{"compound": "VWCuPt", "space_group": "Pmmm", "method": "PET-OMat-S (machine-learned potential)", "G_VRH [GPa]": 72.74, "Hill-averaged Young's modulus [GPa]": 196.6, "Hill-averaged Poisson ratio": 0.351, "speed of sound (longitudinal, polycrystalline) [km/s]": 4.674, "transverse acoustic velocity vT in polycrystalline form [km/s]": 2.240, "Debye characteristic temperature from elastic data [K]": 310.2}
{"compound": "rhombohedral Br1 Cl2 K1", "space_group": "R-3m, rhombohedral", "method": "PBE0", "computed minimum vertical band gap [eV]": 4.688}
{"compound": "tetragonal barium strontium indium oxide (BaSr2InO)", "space_group": "P4/mmm, tetragonal", "method": "SevenNet-0 (machine-learned potential)", "lowest q = 0 optical phonon frequency ν_opt (minus sign if imaginary) [cm-1]": 63.64}
{"compound": "monoclinic Ga1 Mg1 Se2 Te2 Tl1", "space_group": "C2, monoclinic", "system": "+4.5% shear strain between [001] and [010]", "method": "r²SCANh", "computed minimum vertical band gap [eV]": 1.336}